* alpha-Al2O3 [R-3c], Si on Al's site, charge 0, spin 1/2, about C3 symmetry, nucleus: Al with 6 O at 1.92 Å, 2.81 Å from the atom with the most spin: DD-PBE0 on HSE06 geometries (remark: this charge is never the stable one) quadrupole coupling eQVzz/h of ²⁷Al 1.77 MHz, net spin on the atom (in its Voronoi cell) 0.000 electrons
* wurtzite aluminum nitride [P6_3mc, no. 186], P-for-Al substitution, charge +1, spin 1/2, about Cs symmetry, nucleus: Al with 4 N at 1.86 to 1.93 Å, 3.15 Å from the atom with the most spin, mean of 2 alike: PBEsol on HSE06 geometries (remark: this charge is never the stable one) quadrupole coupling eQVzz/h of ²⁷Al 5.44 MHz, net spin on the atom (in its Voronoi cell) 0.017 electrons